First-principles data

According to HSE06, tetragonal VTaLa<sub>2</sub>O<sub>8</sub> (#119) (remark: doubtful: it includes the strain energy of another functional's geometry) has an energy of mixing from LaVO4 and LaTaO4 in the I41/amd structure of 2.446 meV/atom.